r²SCAN gives Ta diffusion by exchange with a vacancy in HfC [Fm$\bar{3}$m] (substitutional on the Hf site, paired with V_Hf) a Bader charge on Ta at the saddle point of 1.89 e, a Ta magnetic moment at the saddle point of 0 μB, a V$_{rel}$ (saddle point) of 6.8 Å^3 and a nearest tantalum-carbon distance at the transition state of 1.98 Å.

r2SCAN on r2SCAN+rVV10 geometries gives a surface Ta atom (bonded to H and 10 Ta; level with the adsorbate-free surface's top heavy atom) beside reacted SiMe2(NMe2)2 (split into C4H12NSi (on Ta), C2H5N (on Ta) and H (on Ta)) on bare Ta(110) surface (coverage = 0.81/nm2) (remark: other products may be lower) a Bader charge on Ta in the ground state of 0.06 e and a Bader charge of Ta with the core hole (hole charge included) of -0.64 e.